DFT results

Formula & Case & Functional & Bader charge of the reacting H atom at the transition state [e] & Bader charge of the reacting O atom at the transition state [e] & Bader charge of the reacting Al atom at the transition state [e] & Bader charge of the reacting Cl atom at the transition state [e] \\
\hline
α-cristobalite SiO2(101) with 4.9 single Si-OH groups per nm² & reaction O-H* + O-AlCl2* → (O)2AlCl* + HCl (later ligand exchange; following O-H* + AlCl3 → O-AlCl2* + HCl; the grafted Al is bonded to one O and one OH of the surface), surface supercell of 1.63 nm² & r2SCAN+rVV10 & 0.42 & -1.64 & 2.54 & -0.45 \\